Computed values

| Crystal | Symmetry | Functional | V/N [Å3/atom] |
|---|---|---|---|
| half-Heusler BiPtSc | - | PET-OMat-S (machine-learned potential) | 23.2 |
| Al₃As₂Sb | P3m1, No. 156 | PET-OMat-S+D3(BJ) (machine-learned potential) | 24.8 |